Simulation summary

Formula & System & Method & Remark & Nuclear quadrupole interaction constant C_Q(¹¹⁵In) [MHz] & Quadrupole asymmetry parameter η \\
\hline
amorphous InGaZnO4 & In atom (with a share of the trapped electrons; neighbours O at 2.11, 2.16 and 2.34 Å; nearest metal Ga at 2.62 Å; 1.58 Å from the defect) at an O vacancy (charge 0; the missing O was bonded to 1 In, 1 Ga and 1 Zn; nearest metals In at 1.6 Å, Ga at 1.6 Å, Zn at 2.7 Å, Zn at 3.1 Å and Ga at 3.4 Å) & LAK on r2SCAN geometries & such values missed their lab check, which had only other elements; a learned potential made the glass; the sign means little, as η is near 1 & 406 & 0.98 \\